DFT results

formula & space group & method & computed electronic band gap [eV] \\
\hline
intermetallic LiLaCoCu & C2 & r2SCAN+rVV10 & 0.00 \\